DFT results

At the rVV10 level, triclinic Br3ClI8 in P1, No. 1 shows a hole mass (harmonic mean over directions) of 1.762 m_e, a shear modulus (Hill average) of 4.60 GPa, a Young's modulus (Hill average) of 12.22 GPa, a highest zone-centre vibration of the computed cell of 205.8 cm⁻¹, an energy of mixing from I2Br and I2Cl in the P1 structure of 3.243 meV/atom and a Poisson's ratio (Hill average) of 0.327.
At the r2SCAN level, CrAuSe4 in P2/m shows a lattice constant a of 5.088 Å, a lattice constant b of 3.715 Å, a lattice constant c of 7.200 Å, a density of 6.896 g/cm³, a mean distance to the nearest neighbour of 2.480 Å and a β of the conventional cell of 91.89 °.
At the HSE06 level, tetragonal HfInN2 in P4/mmm, No. 123 shows a calculated band gap of 0.00 eV.
According to PET-OMAD-S (machine-learned potential), trigonal Au2BaMgO8V2 in P-3, No. 147 (on the lattice of BaMgAg2V2O8) has a lowest optical phonon at the zone centre (negative if imaginary) of -45.15 cm⁻¹.
At the Stillinger-Weber (force field) level, trigonal Cd3HgSTe3 in P3m1, No. 156 shows a lowest optical phonon at the zone centre (negative if imaginary) of 33.89 cm⁻¹.
At the r2SCAN level, hexagonal InRh3 in P63/mmc, No. 194 shows a lattice constant a of 5.566 Å, a lattice constant c of 4.503 Å, a density of 11.64 g/cm³ and a mean distance to the nearest neighbour of 2.735 Å.
At the r2SCAN level, rhombohedral CInTa2 in R3m, No. 160 shows a lattice constant a of 3.131 Å, a lattice constant c of 21.87 Å, a density of 13.11 g/cm³ and a mean distance to the nearest neighbour of 2.390 Å.
At the r2SCAN level, cubic AsCLa3 in Pm-3m, No. 221 shows a volume of 26.6 Å³/atom.